Simulation summary

[DFT-PBE] half-Heusler MnPtSb, (110) face, 11.0 Å film: total magnetic moment per atom = 1.35 μ_B/atom